Simulation summary

Q: What does r²SCAN give for G-La₂Si₂O₇ (space group P2₁/c)?
A: The static dielectric constant is 13.3.

Task: estimate the r²SCAN result for tetragonal Ca₂Ge₇O₁₆ (space group P4̄b2).
Answer: static dielectric constant 9.5

Task: estimate the HSE result for Y2GeO5 (space group C2/c).
Answer: static dielectric constant 9.4

Task: estimate the HSE result for warwickite-type MgGaO(BO₃).
Answer: static dielectric constant 9.9

Task: estimate the r2SCAN+U, with HSE06's ε∞ result for cubic Mg₃NiO₄ (space group Pm3̄m).
Answer: static dielectric constant 10.0

Q: What does r²SCAN give for alpha-PbO2-type MgF₂?
A: The static dielectric constant is 5.4.
As measured, MgF2 (P42/mnm) has a static permittivity of 5 (bulk value).

Task: estimate the r²SCAN result for polar orthorhombic HfO₂ (space group Pca2₁).
Answer: static dielectric constant 21.7
In experiments on HfO2 (orthorhombic ferroelectric, Pca21), the static permittivity is 30 (approximate value, polycrystalline film).

Q: What does r²SCAN give for orthorhombic Cd₂SiO₄ (space group Fddd)?
A: The static dielectric constant is 10.8.

Q: What does r²SCAN give for cubic Lu₂Sn₂O₇ (space group Fd3̄m)?
A: The static dielectric constant is 20.9.

Task: estimate the r²SCAN result for Ca2V2O7 (space group P-1).
Answer: static dielectric constant 13.6

Task: estimate the r²SCAN result for La6MoO12 (space group R-3).
Answer: static dielectric constant 31.5

Task: estimate the r²SCAN result for gugiaite (Ca₂BeSi₂O₇).
Answer: static dielectric constant 8.3